compound & space group & case & theory & result \\
\hline
RbCdBiBr6 & P312 & keeping the CsCdBiBr6 lattice & DFT (r2SCAN) & modulus of rigidity (Hill average) 3.93 GPa; polycrystalline Young's modulus (Hill) 10.22 GPa; C11 20.15 GPa; C12 9.05 GPa; C13 5.01 GPa \\
SrPdCuZn & R3m & - & PET-OMat-S (machine-learned potential) & modulus of rigidity (Hill average) 20.11 GPa; polycrystalline Young's modulus (Hill) 52.85 GPa; C11 104.2 GPa; C12 50.88 GPa; C13 18.94 GPa; C33 65.17 GPa \\
Hf2VPt & P4/mmm & - & PET-OMAD-S (machine-learned potential) & modulus of rigidity (Hill average) 59.78 GPa; polycrystalline Young's modulus (Hill) 158.8 GPa; C11 205.0 GPa; C12 143.0 GPa; C13 118.1 GPa; C33 222.2 GPa \\
Fe2PtPdNi4 & P4/mmm & - & SevenNet-0 (machine-learned potential) & modulus of rigidity (Hill average) 44.41 GPa; polycrystalline Young's modulus (Hill) 119.6 GPa; C11 154.2 GPa; C12 103.6 GPa; C13 123.1 GPa; C33 183.9 GPa \\
VNb3C2N2 & P3m1 & - & SevenNet-l3i5 (machine-learned potential) & modulus of rigidity (Hill average) 130.2 GPa; polycrystalline Young's modulus (Hill) 340.9 GPa; C11 440.4 GPa; C12 192.2 GPa; C13 183.2 GPa; C33 749.5 GPa \\
Rn & Fm-3m & - & PET-MAD-S 1.6+D3(BJ) (machine-learned potential) & modulus of rigidity (Hill average) 0.66 GPa; polycrystalline Young's modulus (Hill) 1.85 GPa; C11 3.60 GPa; C12 3.23 GPa; C44 1.42 GPa; Poisson's ratio (Voigt–Reuss–Hill average) 0.408 \\
Rb5RhTeO2 & P4/mmm & keeping the Rb5RhSeO2 lattice & SevenNet-l3i5+D3(BJ) (machine-learned potential) & modulus of rigidity (Hill average) 10.17 GPa; polycrystalline Young's modulus (Hill) 27.09 GPa; C11 44.92 GPa; C12 11.14 GPa; C13 17.05 GPa; C33 67.94 GPa \\
V4CrMn3 & P4/mmm & - & PET-OMat-S (machine-learned potential) & modulus of rigidity (Hill average) 100.4 GPa; polycrystalline Young's modulus (Hill) 261.6 GPa; C11 418.8 GPa; C12 120.8 GPa; C13 120.7 GPa; C33 421.8 GPa \\
LaNi2SiN & Cmcm & - & MACE-MPA-0 (machine-learned potential) & modulus of rigidity (Hill average) 50.33 GPa; polycrystalline Young's modulus (Hill) 131.2 GPa; Poisson's ratio (Voigt–Reuss–Hill average) 0.303; polycrystalline P-wave velocity 5.024 km s⁻¹; polycrystalline transverse sound velocity 2.669 km s⁻¹; elastic-constant Debye temperature T_D 368.2 K \\
SiSe2 & P-3m1 & - & PET-OMat-S+D3(BJ) (machine-learned potential) & modulus of rigidity (Hill average) 27.61 GPa; polycrystalline Young's modulus (Hill) 70.40 GPa; C11 141.6 GPa; C12 38.02 GPa; C13 22.34 GPa; C33 62.38 GPa \\
SrAlBi2 & P4/mmm & - & PET-OMAD-S (machine-learned potential) & modulus of rigidity (Hill average) 19.57 GPa; polycrystalline Young's modulus (Hill) 51.12 GPa; C11 66.60 GPa; C12 36.93 GPa; C13 33.52 GPa; C33 56.96 GPa \\
H5NCl2 & Imm2 & - & PBEsol+D3 & modulus of rigidity (Hill average) 6.51 GPa; polycrystalline Young's modulus (Hill) 17.87 GPa; Poisson's ratio (Voigt–Reuss–Hill average) 0.373 \\
Pd2AgSn & P4/mmm & - & MACE-MPA-0 (machine-learned potential) & modulus of rigidity (Hill average) 33.39 GPa; polycrystalline Young's modulus (Hill) 91.03 GPa; C11 150.0 GPa; C12 77.30 GPa; C13 101.8 GPa; C33 136.6 GPa \\
IrRu & P-3m1 & - & SevenNet-l3i5 (machine-learned potential) & modulus of rigidity (Hill average) 98.54 GPa; polycrystalline Young's modulus (Hill) 269.4 GPa; C11 463.1 GPa; C12 270.8 GPa; C13 265.5 GPa; C33 510.1 GPa \\
Zr4C2AsSe & P-6m2 & - & PET-MAD-S 1.6 (machine-learned potential) & modulus of rigidity (Hill average) 102.7 GPa; polycrystalline Young's modulus (Hill) 249.8 GPa; C11 254.5 GPa; C12 72.64 GPa; C13 92.69 GPa; C33 304.1 GPa \\
BaIn & P-1 & - & SevenNet-0 (machine-learned potential) & modulus of rigidity (Hill average) 7.82 GPa; polycrystalline Young's modulus (Hill) 21.22 GPa; Poisson's ratio (Voigt–Reuss–Hill average) 0.356; polycrystalline P-wave velocity 2.576 km s⁻¹; polycrystalline transverse sound velocity 1.217 km s⁻¹; elastic-constant Debye temperature T_D 119.6 K \\